First-principles data

[r2SCAN+rVV10] Na8Sb2S in C2/m, monoclinic: distance between the nearest sodium and sulfur atoms = 2.70 Å, nearest-neighbour Na–Na distance = 3.09 Å, distance between the nearest sodium and antimony atoms = 3.11 Å
[r2SCAN+U+rVV10] Fe2Rb3Cl9 in P-3m1, trigonal: distance between the nearest iron and chlorine atoms = 2.28 Å, distance between the nearest rubidium and chlorine atoms = 3.44 Å
[r²SCAN] Al3Cu6Sr2 in R-3c, rhombohedral: distance between the nearest copper and aluminum atoms = 2.47 Å, distance between the nearest strontium and copper atoms = 3.11 Å
[r2SCAN+U] NpPbTl2Cl8 in P2/m, monoclinic: distance between the nearest neptunium and chlorine atoms = 2.57 Å, distance between the nearest lead and chlorine atoms = 2.82 Å, distance between the nearest thallium and chlorine atoms = 3.00 Å
[r²SCAN] Np2CaK3O9 in P-3m1, trigonal: distance between the nearest neptunium and oxygen atoms = 1.96 Å, distance between the nearest calcium and oxygen atoms = 2.31 Å, distance between the nearest potassium and oxygen atoms = 2.99 Å
[r²SCAN] IrPaLi in P4/nmm, tetragonal: nearest-neighbour Li–Li distance = 2.72 Å, distance between the nearest protactinium and iridium atoms = 2.74 Å
[r2SCAN+rVV10] Tc2Cs5N6 in C2/c, monoclinic: distance between the nearest technetium and nitrogen atoms = 1.75 Å, distance between the nearest cesium and nitrogen atoms = 2.99 Å
[r²SCAN] InSr5 in C2/m, monoclinic: distance between the nearest strontium and indium atoms = 3.46 Å, nearest-neighbour Sr–Sr distance = 3.97 Å
[r2SCAN+rVV10] Na2PbCl6 in R-3: distance between the nearest lead and chlorine atoms = 2.55 Å, distance between the nearest sodium and chlorine atoms = 2.78 Å
[r2SCAN+rVV10] Zr2Te4O11Cl2 in P-1: distance between the nearest tellurium and oxygen atoms = 1.83 Å, distance between the nearest zirconium and oxygen atoms = 2.01 Å, distance between the nearest tellurium and chlorine atoms = 2.81 Å
[r²SCAN] Ba2BiTeO6 in Fm-3m: distance between the nearest tellurium and oxygen atoms = 2.04 Å, distance between the nearest bismuth and oxygen atoms = 2.30 Å, distance between the nearest barium and oxygen atoms = 3.07 Å
[r²SCAN] HfPd2 in I4/mmm: distance between the nearest hafnium and palladium atoms = 2.79 Å
[r²SCAN] Ti2LiNa3Se6 in C2/m, monoclinic: distance between the nearest titanium and selenium atoms = 2.57 Å, distance between the nearest lithium and selenium atoms = 2.74 Å, distance between the nearest sodium and selenium atoms = 2.86 Å
[r2SCAN+rVV10] HoTlTe2 in R-3m, rhombohedral: distance between the nearest holmium and tellurium atoms = 3.07 Å, distance between the nearest thallium and tellurium atoms = 3.43 Å
[r²SCAN] Ga2InNi2 in P-3m1, trigonal: distance between the nearest nickel and gallium atoms = 2.38 Å, distance between the nearest nickel and indium atoms = 2.55 Å
[r²SCAN] CaNiCuAs2 in I-4m2: distance between the nearest copper and arsenic atoms = 2.39 Å, distance between the nearest nickel and arsenic atoms = 2.39 Å, distance between the nearest calcium and arsenic atoms = 3.15 Å
[r2SCAN+rVV10] C7H10AgClN2O4 in P-1: distance between the nearest nitrogen and hydrogen atoms = 1.02 Å, distance between the nearest carbon and hydrogen atoms = 1.08 Å, distance between the nearest carbon and nitrogen atoms = 1.34 Å, distance between the nearest oxygen and chlorine atoms = 1.44 Å, distance between the nearest silver and nitrogen atoms = 2.14 Å
[r²SCAN] Ga4Sc5 in C2/m, monoclinic: nearest-neighbour Ga–Ga distance = 2.53 Å, distance between the nearest scandium and gallium atoms = 2.75 Å
[r²SCAN] Ag4PoSe in Amm2, orthorhombic: distance between the nearest silver and selenium atoms = 2.79 Å, distance between the nearest silver and polonium atoms = 2.96 Å
[r²SCAN] Ni3InSnS2 in R-3m: distance between the nearest nickel and sulfur atoms = 2.17 Å, distance between the nearest nickel and tin atoms = 2.70 Å, distance between the nearest nickel and indium atoms = 2.72 Å
[r²SCAN] AuRhNbTi in P4mm, tetragonal: distance between the nearest titanium and rhodium atoms = 2.67 Å, distance between the nearest niobium and rhodium atoms = 2.79 Å, nearest-neighbour Au–Au distance = 2.86 Å
[r2SCAN+rVV10] ScNaCl4 in C2/c, monoclinic: distance between the nearest scandium and chlorine atoms = 2.40 Å, distance between the nearest sodium and chlorine atoms = 2.72 Å
[r2SCAN+rVV10] BaSeS in Cccm, orthorhombic: distance between the nearest selenium and sulfur atoms = 2.49 Å, distance between the nearest barium and sulfur atoms = 3.16 Å
[r2SCAN+U] PuAgKBr5 in C2/c, monoclinic: distance between the nearest silver and bromine atoms = 2.67 Å, distance between the nearest plutonium and bromine atoms = 2.87 Å, distance between the nearest potassium and bromine atoms = 3.27 Å
[r²SCAN] GaAgK2F6 in Fm-3m, cubic: distance between the nearest gallium and fluorine atoms = 1.89 Å, distance between the nearest silver and fluorine atoms = 2.36 Å, distance between the nearest potassium and fluorine atoms = 3.02 Å
[r²SCAN] Ru3Co3MgP4 in P-6m2, hexagonal: distance between the nearest cobalt and phosphorus atoms = 2.30 Å, distance between the nearest ruthenium and phosphorus atoms = 2.32 Å, distance between the nearest magnesium and phosphorus atoms = 2.82 Å
[r2SCAN+rVV10] CuSbSe3 in Cmc2_1, orthorhombic: distance between the nearest copper and selenium atoms = 2.33 Å, distance between the nearest antimony and selenium atoms = 2.62 Å
[r²SCAN] MoTi2 in C2/m, monoclinic: nearest-neighbour Mo–Mo distance = 2.58 Å, distance between the nearest titanium and molybdenum atoms = 2.65 Å
[r²SCAN] Co3MnB4 in Pm, monoclinic: nearest-neighbour B–B distance = 1.80 Å, distance between the nearest cobalt and boron atoms = 2.07 Å, distance between the nearest manganese and boron atoms = 2.12 Å
[r²SCAN] Ga4Cu4Y3 in Immm, orthorhombic: nearest-neighbour Cu–Cu distance = 2.48 Å, distance between the nearest copper and gallium atoms = 2.50 Å, distance between the nearest yttrium and gallium atoms = 2.98 Å
[r²SCAN] PdTi3C in Imma, orthorhombic: distance between the nearest titanium and carbon atoms = 2.11 Å, distance between the nearest titanium and palladium atoms = 2.49 Å
[r²SCAN] Nb8C2N in C2/m, monoclinic: distance between the nearest niobium and nitrogen atoms = 2.06 Å, distance between the nearest niobium and carbon atoms = 2.12 Å